Calculated properties

When the gas-phase oxidative addition Ru(PhEt) + SiHCl3 → RuH(SiCl3)(PhEt) (PhEt: ethylbenzene) is calculated with ωB97M-V//ωB97X-D3(BJ) (ωB97X-V for some structures) (remark: this method missed its lab check on transition metals' reaction enthalpies; an atom bridges the metal and another atom in the product), the molar reaction enthalpy ΔrH at T = 298 K is -253.5 kJ mol⁻¹, the Gibbs free energy of reaction at 100 °C and 1 bar is -181.3 kJ mol⁻¹, the Gibbs free energy of reaction at 200 °C and 1 bar is -161.1 kJ mol⁻¹, the Gibbs free energy of reaction at 300 °C and 1 bar is -141.0 kJ mol⁻¹ and the Gibbs free energy of reaction at 400 °C and 1 bar is -120.9 kJ mol⁻¹.

We ran r2SCAN-D4//ωB97X-D3(BJ) on the reaction of Co(tmeda)Cl₂ with NH₂ in the gas phase to form Co(CH₃N(CH₃)CH₂CHN(CH₃)CH₃)Cl₂ + NH₃ (tmeda: tetramethylethylenediamine) (remark: the same calculation in ωB97M-V missed its lab check on transition metals' reaction enthalpies; spin-contaminated) and found that its molar reaction enthalpy ΔrH at T = 298 K is -78.5 kJ mol⁻¹.

We ran CCSD(T)//ωB97X-D3(BJ) on the gas-phase reaction WH₂Br₃ + H₂ → WH₃Br₂ + HBr (remark: the same calculation in ωB97M-V missed its lab check on transition metals' reaction enthalpies; strong spin-orbit coupling is left out) and found that its molar reaction enthalpy ΔrH at T = 298 K is 106.6 kJ mol⁻¹.

We ran r2SCAN-D4//ωB97X-D3(BJ) on the vapor-phase conversion of IrH(CO)₃ and N₂O to IrH(O)(CO)₃ and N₂ via oxygen transfer (remark: the same calculation in ωB97M-V missed its lab check on transition metals' reaction enthalpies; a species has a lower, rearranged form) and found that its molar reaction enthalpy ΔrH at T = 298 K is -48.5 kJ mol⁻¹.

We ran ωB97M-V//ωB97X-D3(BJ) on the abstraction reaction OH + Nb(N(CH₃)₂)5 → Nb(CH₃NCH₂)(N(CH₃)₂)4 + H₂O (gas phase) (remark: this method missed its lab check on transition metals' reaction enthalpies) and found that its molar reaction enthalpy ΔrH at T = 298 K is -180.1 kJ mol⁻¹, its Gibbs free energy of reaction at 100 °C and 1 bar is -193.5 kJ mol⁻¹, its Gibbs free energy of reaction at 200 °C and 1 bar is -196.1 kJ mol⁻¹, its Gibbs free energy of reaction at 300 °C and 1 bar is -198.4 kJ mol⁻¹ and its Gibbs free energy of reaction at 400 °C and 1 bar is -200.6 kJ mol⁻¹.

We ran PW6B95-D3(BJ)//ωB97X-D3(BJ) on the gas-phase reaction Sn(OH)₃Cl + H₂O → Sn(OH)₄ + HCl and found that its molar reaction enthalpy ΔrH at T = 298 K is 59.0 kJ mol⁻¹.

When the gas-phase protolysis Ta(NH2)3Cl2 + NH3 → Ta(NH2)4Cl + HCl is calculated with CCSD(T)//ωB97X-D3(BJ) (remark: the same calculation in ωB97M-V missed its lab check on transition metals' reaction enthalpies), the molar reaction enthalpy ΔrH at T = 298 K is 65.5 kJ mol⁻¹.